DFT results

We ran DFT-r2SCAN on orthorhombic LaAu3Sn2 (space group Immm, #71) and found that its formation energy is -0.5 eV atom⁻¹.